4H-SiC, substitutional S on the Si site, 4H polytype, charge +2, C3v symmetry, local vibrational mode: the highest of 3, mostly of atoms other than the defect's S, in a phonon gap; r2SCAN (remark: its lab check passed, but had no case like this); Δν_harm (¹²C→¹³C, one C at 1.80 Å from defect S): -4.2 cm⁻¹
reaction Cu(CF3C(O)CC(CF3)O)(cod)* → Cu(cod)* + CF3C(O)CC(CF3)O* on Al/Cu-terminated η2-CuAl(001) (axes b < c < a), cod: 1,5-cyclooctadiene; r2SCAN+rVV10//rev-vdW-DF2 (remark: this method puts whole depositions too far uphill); reaction energy with each species adsorbed separately: -0.93 eV
Si(111) with one Cl bonded to every outermost Si atom, etch step H(g) → H (on the site's own Si), with the surface's Si-Si (the named bond) parted (the first reaction of H• near the Si-Si back bond of (*Si)2SiCl2; once the site has reacted with 1 Cl2), surface unit cell of 1.15 nm²; rev-vdW-DF2//r2SCAN+rVV10 (remark: not checked against measurements; an adsorbed atom starts beneath the surface; includes the strain of a crowded layer); reaction energy ΔEr from the isolated reactants to the product: -2.34 eV
a shorted capacitor of polar (Pca21) Hf0.5Zr0.5O2 (001) between Mo(110) electrodes, 8 cation planes thick, ordered alloy, bcc Mo strained to fit the film, abrupt single-domain model, polarization counted from cubic fluorite, with Hf in place of all the outermost cations at its top interface, polarized toward the top interface; PBEsol on r2SCAN+rVV10 geometries (remark: not checked against measurements); top-contact Schottky barrier for electrons minus that of the stoichiometric contact: 0.03 eV
CH3CH2CH(a) → CH3CH2C(a) + H(a) on the Ir(100) facet; RPBE//rev-vdW-DF2; forward activation barrier from the adsorbed reactant: 0.20 eV
acid hydrolysis of the Si–O bond in the low-k organosilicate cluster model Si(CH3)(OH)2-OSiH3 by aqueous H3O⁺, plus 4 explicit H2O, etchant conc. 1 M, proceeding associatively; ωB97M-V/C-PCM//B3LYP-D4 (remark: this method missed its lab check; probably too high, as the hydronium must stay beside the bond); ΔGRC relative to isolated reactants (T = 25 °C): 22.6 kJ/mol; free energy of the adduct intermediate relative to the isolated reactants at 25 °C: 78.9 kJ/mol; Gibbs free energy ΔG at 25 °C of the second transition state, in which the Si–O bond breaks and H is transferred, referenced to infinitely separated reactants: 83.1 kJ/mol; Gibbs free energy of the product complex relative to the separated reactants at 25 °C: 46.7 kJ/mol
GaN:Sr,Si (8.33 and 8.33 cat%, respectively), layered hexagonal structure with the layers fixed flat, zero stress, one Ga40Sr4Si4N48 special quasirandom structure (SQS); HSE06 on r2SCAN+rVV10 geometries (remark: not checked against measurements); valence band top measured from that of the wurtzite phase, using anion alignment: 0.13 eV; shift of the conduction band minimum from its wurtzite-phase value, referenced to the anions: -0.16 eV
fluorine transfer from adsorbed SiH2F to the Si-terminated HfSi(210) surface (b < c < a setting) to form adsorbed SiH2; RPBE//rev-vdW-DF2; forward activation barrier from the adsorbed reactant: 0.33 eV
monoclinic ZrO2 (P21/c), Sc on Zr's site next to interstitial H, charge +1, spin 1/2, about C1 symmetry, nucleus: Zr with 7 O at 2.02 to 2.29 Å, 2.18 Å from the atom with the most spin; PBEsol on HSE06 geometries (remark: a lower, rearranged state exists; the isotropic part lacks core polarization); Zr-91 spin-dipolar hyperfine constant A_dip (A∥ = A_iso + 2A_dip): 0.28 MHz
near-interface oxygen vacancy in a-Al2O3/a-SiO2, in a-Al2O3 3.2 Å from interface 2, at a site bound to 3 Al, Fermi energy at the a-Al2O3 valence-band edge, against the isolated O2 molecule; HSE06 (remark: one site in one model; not checked against measurements); formation energy, charge state 0: 6.24 eV; formation energy, charge state -1: 11.97 eV
oxygen-vacancy–fluorine complex near the amorphous SiO2/amorphous InGaZnO4 interface (model no. 2), 3.4 Å from interface 2 on the amorphous InGaZnO4 side; HSE06 (remark: one site in one model; includes a wider rearrangement of the stack; a lower structure may be missing; not checked against measurements); fluorine binding energy with respect to interstitial F 7.0 Å into amorphous InGaZnO4 (positive = bound), Fermi level at the valence-band maximum of amorphous InGaZnO4: 2.56 eV
pristine copper (100) substrate, surface Cu atom (bonded to 8 Cu, and to 2 C of the adsorbate; 0.2 Å above the adsorbate-free surface's top heavy atom) beside intact adsorbed C2H4, surface concentration Γ = 0.99 nm⁻²; r2SCAN on r2SCAN+rVV10 geometries; net Bader charge of the copper atom in the ground state: 0.16 e; Bader charge of Cu with the core hole (hole charge included): 0.62 e
hydroxylated hexagonal La2O3(0001), with 10.0 OH per nm², etch step *La + *OH + HF(g) → *La-F + H2O(g) (HF turning OH into H2O), 1.20 nm² cell; r2SCAN+rVV10 (remark: not checked against measurements; a better way to the gas may need less; a higher saddle may lie on the way; the saddle covers only a later part of the step; the surface has many forms, and lower ones may exist; the surface is metastable, as it has a lower form); ΔE_overall (maximum of later-state minus earlier-state energy, incl. desorption): 1.04 eV
surface reaction CH3OH(ads) + Cl(ads) → CH3O(ads) + HCl(ads) on Rh(211) bearing 5.6 preadsorbed Cl per nm², 1.07 nm² surface supercell; rev-vdW-DF2 (remark: not checked against measurements); reaction energy with each species adsorbed separately: 0.89 eV
Ca-Ge co-doped wurtzite GaN with 12.5% Ca and 12.5% Ge on the cation sites, fully relaxed, single Ga36Ca6Ge6N48 SQS, single domain; HSE06 (remark: the same calculation in r2SCAN+rVV10 missed its lab check); piezoelectric tensor component d33: 3.8 pm/V; piezoelectric tensor component d31: -1.8 pm/V; piezoelectric tensor component d15: -3.6 pm/V; d33,f piezo coefficient of a clamped thin film (c-axis direction): 2.68 pm/V
single In adatom at a type-A step edge (square microfacet) of Zn(0001); transition-state theory on RPBE with r2SCAN+rVV10's prefactor (remark: the same calculation in r2SCAN+rVV10 missed its lab check on barriers; only a scale, as the barrier is under 3 kT); k_hop,down per path (T = 250 °C): 5.1e+10 s⁻¹; k_hop,down per path (T = 400 °C): 9.4e+10 s⁻¹